DFT results

Calculations on ZnTe with 10^19.1 phosphorus dopant atoms per cubic centimetre, synthesized at 1000 °C with the anion share set to 0.27 with HSE (33% exact exchange) defect energies in mass action yield a log10 of the holes per cm³ of 19.10 and a supersaturation of -0.254 eV. With r²SCAN, we obtain for the (111) surface of Au2ZrSn (space group Fm-3m) a surface energy of 0.47 J/m². With r²SCAN, we obtain for Ba3SrAl8 (space group P4/mmm) a volume of 29.1 Å³ per atom. Calculations on a (021)-oriented surface of NbOCl3 (space group Cc) with r2SCAN+rVV10 yield a surface energy of 0.21 J/m². With VASP (PBE-TS), we obtain for LAU-type GeO2 at 194 K and 1 bar (10% Kr in Ar) a selectivity of 21.7. Calculations on ThCaGe3 (space group Immm) with r²SCAN yield a density of 6.82 g/cm³, an energy above competing phases of 7 meV/atom, a cohesive energy of 4.63 eV/atom and a states at Fermi level of 0.19 per eV per atom. With PET-MAD, on a structure that it relaxed and DFT didn't, we obtain for a (100)-oriented surface of PdIrMo (space group P2/m) an adsorption energy of H by a learned potential, which relaxed the structure of -0.45 eV, an adsorption energy of CO by a learned potential, which relaxed the structure of -1.39 eV and an adsorption energy of H less that of CO by a learned potential, which relaxed the structure of 0.94 eV. Calculations on ZnYKTe3 (space group Cmcm) with HSE yield a theoretical least direct gap of 2.13 eV. Calculations on TaRhBa2O6 (space group P-3m1) with HSE yield a theoretical least direct gap of 4.16 eV. With r2SCAN, against HSE06's band edges, we obtain for P on S's site in CdSc2S4 (space group Fd-3m) a defect's deepest level, from the nearer band edge of 0.95 eV and a dopant's acceptor level above the valence-band top of 0.95 eV. Calculations on three-coordinate oxygen vacancy neighboring zirconium and aluminum in the polar HfO2 polymorph at a relative chemical potential Δμ(O) of −4.4 eV with HSE yield a depth of the first electron of 1.99 eV, a relaxation energy of the first electron of 1.16 eV and a binding energy of 1.25 eV. With GGA-PBE, we obtain for a (001)-oriented surface of GaRe (space group P4/nmm) a surface energy of 1.24 J/m². Calculations on a (11-22)-oriented surface of TiCuN2 (space group P6_3/mmc) (same orientation, cut at a different position) with r²SCAN yield a surface energy of 0.16 J/m². Calculations on a (10-12)-oriented surface of InTi2N MAX phase with r2SCAN+rVV10 yield a work function of 3.64 eV. With r²SCAN, we obtain for a (001)-oriented surface of Ru2ScY2 (space group I4/mmm) a surface energy of 0.66 J/m². With VASP (RPBE), we obtain for the Ir3Ag/Ir(111) slab strained by +2% and held at 200 °C a d-band centre of -1.77 eV, a lowest exchange energy with the second layer of 0.75 eV, a C-O stretch of atop CO of 2032 cm⁻¹ and a CO coverage of 0.49 ML. Calculations on TiN on 2.4 nm HfO2 and 0.7 nm SiO2, cap plane with 1 Al and 2 Zr, oxygen plane with 3 vacant, contact plane with 4 vacant, second plane with 2 O with drift-diffusion with the PBEsol/HSE06 barrier yield a threshold voltage of -0.160 V. Calculations on AlMn3C (space group Pm-3m) with r²SCAN yield an energy of formation of -0.18 eV per atom. Calculations on MgAu9 (space group P2/m) with r²SCAN yield a net moment of 0.00 μB per atom. Calculations on CuSe3I (space group Pmna) with HSE yield a theoretical least direct gap of 1.93 eV. Measurements on CuSe3I (R-3m) find an optical gap of 2.0 eV (single crystal, 298 K, approximate value, spectral reflectance). Calculations on Hf5Cd2Sn3B6 (space group P3m1) with r²SCAN yield a net moment of 0.00 μB per atom. Calculations on a (001)-oriented surface of Sn6Cu3Sm2 (space group I4mm) with RPBE yield a barrier to splitting gaseous H2 in RPBE of 0.89 eV, an energy of H2's fragments side by side in RPBE of 0.87 eV and a transition-state energy for splitting H2 in RPBE of 0.89 eV. With r²SCAN, we obtain for Ru3Sc2Ca2H2 (space group I4/mmm) a volume of 15.3 Å³ per atom. Calculations on Si: silicon with 3 O added and 1 Si removed, structure 2c5e99 with our DFT code (PBEsol) yield an energy from the start of -0.46 eV. With r2SCAN+rVV10, we obtain for WV (space group Cmmm) a net moment of 0.00 μB per atom. With r2SCAN+rVV10, we obtain for TlAs4O6I (space group P6/mmm) an energy of formation of -1.21 eV per atom. With GGA-PBE, we obtain for TiKS2 (space group R-3m) a net moment of 0.00 μB per atom. With r²SCAN, we obtain for a (10-11)-oriented surface of Ga3Ta5 (space group P6_3/mcm) a surface energy of 2.29 J/m². With HSE (32% exact exchange) with Kumagai-Oba charge correction, we obtain for O in Al48N48 at −1% strain a (+/−) depth of 0.745 eV, a correlation energy U of -0.343 eV and an optical ionisation energy of 2.58 eV. With G₀W₀@r2SCAN, we obtain for OsMgSrO6 (space group P-31c) a theoretical band gap by G0W0 of 2.71 eV. Calculations on a (11-20)-oriented surface of TiZnN2 (space group P3m1) with HSE06, with the vacuum from r2SCAN+rVV10 yield an ionisation energy by HSE06 of 4.92 eV and an electron affinity by HSE06 at the most stable face of 2.73 eV. Calculations on Ca2Y3H13 (space group C2/m) with r²SCAN yield a theoretical band gap of 1.44 eV.